Calculated properties

r²SCAN gives an In atom (bonded to 5 O; 2.46 Å from the defect) at an O vacancy holding one H (charge -1; as H on metal; the missing O was bonded to 1 In and 2 Ga; nearest metals Ga at 1.6 Å, In at 1.6 Å, Ga at 2.2 Å, In at 3.1 Å and Ga at 3.6 Å) in amorphous InGaZnO4 cooled from the melt at 3 K/ps (remark: such values missed their lab check, which had only other elements; a learned potential made the glass; metals trap two of the electrons, and in HSE06 such forms are almost never as stable as charge +1; the sign means little, as η is near 1) a quadrupole coupling C_Q of ¹¹⁵In of -192 MHz and a field-gradient asymmetry η of 0.93.

RPBE//rev-vdW-DF2 predicts that SiH4 adsorbed on Ru(0001) precovered with 11.8 O per nm² (1.02 nm² cell) (remark: the same calculation in rev-vdW-DF2 missed its lab check on clean surfaces; it may split as it lands) has an adsorption energy (negative if bound) of 0.13 eV.

r²SCAN gives zirconium incorporated on the silicon sublattice (Zr_Si) in alpha-quartz silicon dioxide (net spin 0 μB at charge 0 and 1 μB at charge -1) (remark: the same atoms are lower as another defect) a mass-weighted displacement ΔQ between the charge states (0/-1) of 4.63 amu^½ Å and a largest displacement of an atom between the charge states (0/-1) of 0.53 Å.

harmonic transition-state theory on RPBE//rev-vdW-DF2 gives the reaction Al(acac)(CH3)2* → Al(CH3)2* + acac* on Mo(110) (acac: acetylacetonate) a log10 of the forward rate constant in s⁻¹ (200 °C) of 10.9, a log10 of the forward rate constant in s⁻¹ (300 °C) of 11.4, a log10 of the forward rate constant in s⁻¹ (400 °C) of 11.7, a log10 of the backward rate constant in s⁻¹ (300 °C, per site at unit coverages) of 10.6 and a log10 of the reaction probability per collision from the gas (300 °C) of -4.6.

HSE06 predicts that the S adatom at the Se surface of suspended single-layer Janus 2H-WSSe (remark: the same atoms are lower as another defect; not checked against measurements) has a binding energy of the free neutral atom to the sheet (positive if bound) of 1.31 eV.

rev-vdW-DF2 predicts that CH3C(C)NH2* → CH2C(C)NH2* + H* on Co(0001) (remark: the program warned about an electronic state) has a C-H distance in the transition state (breaking bond) of 1.46 Å, a magnitude of the transition state's imaginary frequency (rigid slab) of 750 cm-1, a net Bader charge on the adsorbate in the transition state of -0.61 e and a zero-point correction to the forward barrier of -0.16 eV.

HSE06 predicts that boron incorporated on the carbon sublattice complexed with a hydrogen interstitial (B_C–H_i) in 4H-silicon carbide (4H polytype, charge -1, spin 1/2, on the quasi-cubic site of C, about Cs symmetry, nucleus: C with 4 Si at 1.87 to 1.89 Å, 3.4 Å from the atom with the most spin, mean of 2 alike) (remark: this charge is never the stable one) has a principal ¹³C hyperfine value (smallest in size) of 34.4 MHz, a principal ¹³C hyperfine value (middle in size) of 34.6 MHz, a principal ¹³C hyperfine value (largest in size) of 35.7 MHz and a core-polarization part of the isotropic ¹³C hyperfine coupling of 0.73 MHz.

r²SCAN+rVV10 predicts that As(OEt)3 adsorbed on bare Cu(111) (coverage 0.67 per nm², intact) (remark: at best metastable, as a reacted form is lower in r2SCAN+rVV10) has a net Bader charge on the adsorbate of 0.01 e and a work function change on adsorption of -0.84 eV.

r²SCAN+rVV10 predicts that the tetragonal (P42/nmc) phase of Hf0.5Zr0.5O2 doped with Be on 3.12% of cation sites, with 1.56% of the O sites vacant for charge compensation (clamped to the polar phase's (111) plane at 0% biaxial strain, in its own lowest orientation, one quasi-random Zr16Hf15BeO63 cell) (remark: the tetragonal cell is distorted, and is tetragonal only on average) has a mean Born effective charge of Be of 2.03 e, a mean Born effective charge of Hf of 5.23 e, a mean Born effective charge of Zr of 5.34 e and a mean Born effective charge of O of -2.63 e.

r²SCAN+rVV10 gives the reaction HexSH → C6H13S* + H* (by S-H scission; HexSH = hexanethiol) on amorphous HfO2 with 6.7×10¹⁴ OH/cm² (1.19 nm² cell) (remark: one patch of a glass that a learned potential made; other bonds change too) a H-O distance at the transition state (a bond that the reaction forms) of 1.28 Å, a S-Hf distance at the transition state (a bond that the reaction forms) of 2.85 Å, a S-H distance at the transition state (a bond that the reaction breaks) of 1.59 Å and a lower bound on the transition state's imaginary frequency of 631 cm-1.

LAK on r²SCAN geometries predicts that Si3Ge (P-4m2) with Sb on 2.08% of the Si sites (7.5×10²⁰ cm⁻³) (ordered alloy, periodic array of neutral dopants, site beside 2 Si and 2 Ge, at the undoped r2SCAN lattice, site symmetry mm2, no spin-orbit coupling) (remark: not checked against measurements; another form is close in energy, and other methods may prefer it) has a Fermi level above the conduction band edge (undoped host with as many electrons in rigid bands) of 0.365 eV and a density of states at the Fermi level (undoped host with as many electrons in rigid bands) of 4.4e+21 per eV per cm³.

r²SCAN gives an In atom (bonded to 4 O and 1 H; to 4 O without the defect; 1.97 Å from the defect) at interstitial H (charge -1; as H on metal; nearest metals Zn at 1.7 Å, In at 2.0 Å, Zn at 2.5 Å, Ga at 3.1 Å and Zn at 3.1 Å) in amorphous InGaZnO_x (In/Ga/Zn molar ratio 1/1/2) (remark: not checked against measurements; a learned potential made the glass; usually not the lowest form at this charge; without the cell's charged background, about 0.2 eV higher per unit of positive charge; with the core hole its sign may differ) an initial-state In 1s binding-energy shift (relative to its element's mean in the defect-free film) of 0.27 eV and an initial-state In 1s binding-energy shift (relative to the same atom without the defect) of -0.35 eV.

r²SCAN+rVV10//rev-vdW-DF2 gives the CF3C(O)CC(CF3)O adsorbate on Rh(211) (remark: the same calculation in rev-vdW-DF2 missed its lab check; the slab's lower magnetic state isn't used) a formation energy (against H2O(g), CH4(g), HF(g) and H2(g)) of 9.10 eV.

r²SCAN gives an In atom (bonded to 5 O; 3.75 Å from the defect) at an O vacancy holding one H (charge -1; as H on metal; the missing O was bonded to 1 In and 2 Ga; nearest metals Ga at 2.0 Å, In at 2.1 Å, Ga at 2.2 Å, Ga at 2.6 Å and Ga at 3.4 Å) in amorphous InGaZnO_x (In/Ga/Zn molar ratio 2/3/1) (remark: such values missed their lab check, which had only other elements; a learned potential made the glass; it may ionize in a larger cell; metals trap two of the electrons, and in HSE06 such forms are almost never as stable as charge +1) a quadrupole coupling C_Q of ¹¹⁵In of 233 MHz and a field-gradient asymmetry η of 0.44.

harmonic transition-state theory on optB88-vdW//rev-vdW-DF2 gives splitting of CH2CNC* into CH2C* + CN* on the mixed cobalt/silicon-terminated CoSi(100) surface (remark: the same calculation in rev-vdW-DF2 missed its lab check on barriers) a log10 of the forward rate constant in s⁻¹ (200 °C) of 3.3, a log10 of the forward rate constant in s⁻¹ (300 °C) of 5.2, a log10 of the forward rate constant in s⁻¹ (400 °C) of 6.5 and a log10 of the backward rate constant in s⁻¹ (300 °C, per site at unit coverages) of 8.1.

PBE0-D3(BJ) gives the gas-phase reaction [LiH]2 → 2 LiH (remark: not checked against measurements) a dissociation enthalpy at 298 K of 200.6 kJ/mol and a reaction entropy at 298 K and 1 bar of 125 J/(mol K).

ωB97X-D3(BJ) gives the gas-phase abstraction Ru(dmpd)2 + CH3 → Ru(CH3C(CH2)CHC(CH2)CH2)(dmpd) + CH4 (dmpd: 2,4-dimethylpentadienyl) a Hirshfeld charge on the Ru in the first product of 0.44 e, a C-H distance (new bond in the second product) of 1.10 Å, a C-H Mayer bond order (new bond in the second product) of 1.00 and a Hirshfeld charge on the C in the second product of -0.17 e.

PBEsol + non-self-consistent spin-orbit coupling on rescaled r²SCAN geometries predicts that a substrate-free layer, 1.23 nm thick, parallel to the (100) plane of elemental silver [Fm-3m, cubic] (6 atomic layers, 300 K, current along [001]) (remark: not checked against measurements) has a ballistic conductance per width of 12.5 G₀/nm, a ballistic conductance per cross-sectional area of 0.795 ×10¹⁵ S/m², a ratio to the bulk's ballistic conductance per area of 0.914 and a ratio to the bulk's conductivity (at the same constant relaxation time) of 0.865.

LDA on r²SCAN+rVV10 geometries gives a free-standing (110) slab of tetragonal (P42/nmc) Hf0.5Zr0.5O2 with 6 cation layers (indexed on a 3.6 × 3.6 × 5.2 Å cell, Hf and Zr in alternate planes, with 4 H2O taken up on each face per 26 Å² cell) (remark: not checked against measurements; some molecules are loosely bound and turn easily; sensitive to the arrangement of H) a magnitude of the difference between its faces' vacuum levels of 0.01 eV.

LAK predicts that Zr2PbC MAX phase (r2SCAN structure) has a product ρλ of resistivity and mean free path (constant mean free path, along a) of 10.7 ×10⁻¹⁶ Ω m², a product ρλ of resistivity and mean free path (constant mean free path, along c) of 35.8 ×10⁻¹⁶ Ω m² and a product ρλ of resistivity and mean free path (constant mean free path, from the conductivity's mean over directions) of 13.9 ×10⁻¹⁶ Ω m².

G0W0@r²SCAN + r²SCAN relaxation energies predicts that As on O's site in alpha-TeO2 [P41212] (remark: the host's gap may be too narrow; not converged with the cell's size; not checked against measurements) has a transition level above valence band (+3/+1) of 2.31 eV and a transition level above valence band (+1/-1) of 2.48 eV.

transition-state theory on r²SCAN+rVV10 gives the reaction Ru(EtCp)2 → C14H17Ru* + H* (by C-H scission, and then H2O leaves to the gas; Ru(EtCp)2 = bis(ethylcyclopentadienyl)ruthenium) at a full inhibitor layer of acetylacetone (enol) (bound by Hacac + OH* → C5H7O2* + H2O; 2.8 per nm²) on native cobalt oxide, modelled as wurtzite CoO(0001) with 5.7 bridging OH/nm² (1.40 nm² cell, gas at 10 Pa) (remark: not checked against measurements; from a constrained structure, not a true saddle; other bonds change too; the highest top is that of the by-product's leaving; the true top may be higher; with estimated vibrations) a Arrhenius activation energy of the reaction from the adsorbed state (250 °C) of 3.25 eV, a log10 of the prefactor of the reaction from the adsorbed state in s⁻¹ (250 °C) of 13.2, a log10 of the rate constant of the reaction from the adsorbed state in s⁻¹ (250 °C) of -18.1 and a log10 of the reaction probability per collision (250 °C) of -29.7.

ωB97M-V//ωB97X-D3(BJ) gives the dissociation of gaseous AlF3(CO) into AlF3 and CO (remark: not checked against measurements) a bond dissociation energy at 0 K of 0.57 eV.

optB88-vdW//rev-vdW-DF2 gives an adlayer of EtCp on Ni/Si-terminated NiSi(111) (1.54 nm² cell) (remark: not checked against measurements) a mean formation energy per adsorbate (0.6 per nm², against CH4(g) and H2(g)) of 5.13 eV, a mean formation energy per adsorbate (1.3 per nm², against CH4(g) and H2(g)) of 5.14 eV, a mean formation energy per adsorbate (1.9 per nm², against CH4(g) and H2(g)) of 5.16 eV, a mean formation energy per adsorbate (2.6 per nm², against CH4(g) and H2(g)) of 5.17 eV and a mean formation energy per adsorbate (3.2 per nm², against CH4(g) and H2(g)) of 5.72 eV.